| crystal | space group | theory | formation energy [eV per atom] |
|---|---|---|---|
| thallium gallium aluminum arsenide TlGa2AlAs4 | I-42m, No. 121 | BEEF-vdW | -0.23 |